Computed values

When interstitial fluorine complexed with a substitutional iron impurity at the gallium site in hexagonal GaN (charge -1, spin 5/2, about Cs symmetry, nucleus: Ga with 4 N at 1.90 to 1.96 Å, 3.2 Å from the atom with the most spin, mean of 2 alike) is calculated with DD-PBE0 on HSE06 geometries (remark: the isotropic part lacks core polarization), the gallium-69 contact hyperfine constant is 4.83 MHz and the anisotropic part (A∥ − a_iso)/2 of the ⁶⁹Ga hyperfine interaction is 0.81 MHz.
When a substitutional titanium impurity at the gallium site complexed with a substitutional calcium impurity at the gallium site in β-Ga2O3 (charge +1, spin 1/2, on the Ga site with 6 O at a mean 2.00 Å and the Ga site with 6 O at a mean 2.00 Å, about C1 symmetry, nucleus: Ga with 4 O at 1.80 to 1.91 Å, 1.91 Å from the atom with the most spin) is calculated with DD-PBE0 on HSE06 geometries (remark: the isotropic part lacks core polarization), the gallium-69 contact hyperfine constant is -72.7 MHz and the anisotropic part (A∥ − a_iso)/2 of the ⁶⁹Ga hyperfine interaction is 1.97 MHz.